DFT results

DFT (r2SCAN) predicts that Hg substituting for Au (next to 12 Cu) in PdAu2Cu5 (P4/mmm) (25% Hg) has a density of states within about 0.4 eV of the Fermi energy of 0.260 states/eV per atom.
DFT-PBE gives cobalt-site ruthenium in CsCl-type CoSi (Pm-3m) (substituted fraction x = 1/16) a density of states within about 0.4 eV of the Fermi energy of 0.627 states/eV per atom, a spin polarisation near the Fermi level of -31.05 % and a maximum local spin moment of 0.731 μ_B.